Task: estimate the PET-OMat-S (machine-learned potential) result for ordered Hg₀.₅Zn₀.₅GeTe₂ (C2/m, no. 12).
Answer: formation energy -0.09 eV per atom

Task: estimate the GW (G₀W₀@r2SCAN) result for ordered CsZnAs₀.₂₅P₀.₇₅ (Imm2, no. 44).
Answer: theoretical band gap 1.15 eV